DFT results

| Crystal | Symmetry | Method | Result |
|---|---|---|---|
| C$_{12}$H$_{24}$Br$_{8}$Fe$_{2}$N$_{24}$Zn | P$\bar{3}$ | r2SCAN+rVV10 | volume 13.3 Å³/atom |
| BCa$_{2}$GePd$_{6}$ | R$\bar{3}$m | r²SCAN | bulk modulus 116 GPa |
| ZnNiP2O7 | P21/c | r2SCAN+U | shear modulus 61.8 GPa; Young's modulus 160 GPa; Poisson ratio 0.30; density 4.16 g/cm³; hydrostatic bulk modulus 129 GPa; universal anisotropy index 0.38 |
| AsFHfO$_{4}$ | C2/m | r²SCAN | volume 12.8 Å³/atom |